First-principles data

* the gas-phase dissociative electron attachment e⁻ + InMe(nBu) → InMe + nBu⁻: PBE0-D3(BJ)//ωB97X-D3(BJ) (remark: not checked against measurements) E<sub>th</sub> (thermochemical, 0 K) 1.09 eV
* electron-attachment-induced fragmentation of vapor-phase SbO<sub>2</sub>Br into SbOBr⁻ and neutral O: r²SCAN-D4//ωB97X-D3(BJ) (remark: not checked against measurements) E<sub>th</sub> (thermochemical, 0 K) 0.34 eV
* gas-phase ion-pair formation e⁻ + HfH(NMe2)2 → Hf(NMe2)2⁺ + H⁻ + e⁻: B2GP-PLYP-D3(BJ)//ωB97X-D3(BJ) (remark: not checked against measurements) E<sub>th</sub> (thermochemical, 0 K) 8.11 eV
* gas-phase ion-pair dissociation e⁻ + CFBrI → CFI⁺ + Br⁻ + e⁻: r²SCAN-D4//ωB97X-D3(BJ) (remark: not checked against measurements) E<sub>th</sub> (thermochemical, 0 K) 8.07 eV
* the gas-phase dissociative electron attachment e⁻ + Mo(CO)2(NO) → Mo(CO)2⁻ + NO: PBE0-D3(BJ)//ωB97X-D3(BJ) (remark: not checked against measurements) E<sub>th</sub> (thermochemical, 0 K) 1.56 eV
* the gas-phase dissociative electron attachment e⁻ + LaCl3(NH3) → LaCl2(NH3) + Cl⁻: B2GP-PLYP-D3(BJ)//ωB97X-D3(BJ) (remark: not checked against measurements) E<sub>th</sub> (thermochemical, 0 K) 2.08 eV
* gas-phase EI fragmentation pathway FeI(CO) + e⁻ → Fe(CO) + I⁺ + 2e⁻: B2GP-PLYP-D3(BJ)//ωB97X-D3(BJ) (remark: not checked against measurements; includes a large, rough spin-orbit shift; a ground state's spin is unsure) E<sub>th</sub> (thermochemical, 0 K) 14.04 eV
* gas-phase dissociative ionization e⁻ + Ni(MeCp)(OH) → Ni(MeCp)⁺ + OH + 2 e⁻: r²SCAN-D4//ωB97X-D3(BJ) (remark: not checked against measurements; a ground state's spin is unsure) E<sub>th</sub> (thermochemical, 0 K) 10.78 eV